Formula  Symmetry  Case  measured  Functional  Result
tetraphosphorus hexasulfide (P4S6)  P2_1/m  -  -  hybrid DFT (HSE06)  computed band gap 2.87 eV
Zn4Na13As3  R3m  -  -  DFT (PBE)  volume 25.3 Å³/atom
TiNiP  P63/mmc  no spin  -  DFT (r2SCAN)  volume 13.1 Å³/atom
MnCs3As2  Ibam  -  -  r²SCAN+rVV10  formation energy -0.52 eV/atom
HgCuSbSe2S  Cmc2_1  -  -  r²SCAN+rVV10  net magnetic moment 0.00 μB/atom
Os4PrB4  P4_2/n  -  -  DFT (PBE)  shear modulus 108 GPa; Young's modulus 285 GPa
TlAsTeO6  P312  -  -  DFT (r2SCAN)  computed least direct gap 2.76 eV
Nb3N5  C2/m  -  -  DFT (r2SCAN)  net magnetic moment 0.00 μB/atom
Sn2TlRbF6  P1  -  -  r²SCAN+rVV10  net magnetic moment 0.00 μB/atom
Ba4FeO5  Cmcm  -  -  r²SCAN+U  density 5.77 g/cm³; energy above competing phases 46 meV/atom
magnesium metasilicate (MgSiO3)  Pna2_1  -  -  an optimally tuned hybrid (PBE-based)  computed excess of the least direct gap over the band gap, by the optimally tuned hybrid 0.00 eV; tuned share of exact exchange at short range 37.8 %; spread of the Wannier function that it's tuned on 0.82 Å²
MnBe4Se5  I-4  -  -  DFT (r2SCAN)  density 4.33 g/cm³; energy above competing phases 36 meV/atom; cohesive energy 4.01 eV/atom
CrMnCoO4  Imma  -  -  r²SCAN+U  net magnetic moment 0.57 μB/atom
U3N4S  R-3m  -  -  DFT (r2SCAN)  formation energy -1.77 eV/atom
YbCs2Cl4  I4/mmm  -  -  r²SCAN+rVV10  net magnetic moment 0.00 μB/atom
4H-aluminium nitride  P6_3mc  -  AlN (hexagonal, P63mc): formation enthalpy = -318.6 kJ/mol  DFT (r2SCAN)  formation energy -1.62 eV/atom